DFT results

At the MACE-MPA-0 (machine-learned potential) level, Sc₂NiPd [P4/mmm, No. 123] (remark: without LO-TO splitting) shows a highest Γ-point phonon frequency of 225 cm⁻¹. According to PBEsol+DMFT, NiAl₂ [P2₁/m, No. 11] has a largest lasting magnetic moment of any d shell in the paramagnetic regime of 0.045 Bohr magnetons, a maximum short-time (τ = 0) d-shell moment of 0.963 Bohr magnetons and a quasi-particle mass in units of the bare band mass of 1.129. According to r2SCAN+rVV10, Sn₂ZrSiO₆ [R3, No. 146] has an electron band mass of 0.98 m₀. At the MACE-MPA-0 (machine-learned potential) level, CaLaIr [I4mm, No. 107] shows a min. optical phonon freq. at Γ (imag. as negative) of 54.57 cm⁻¹.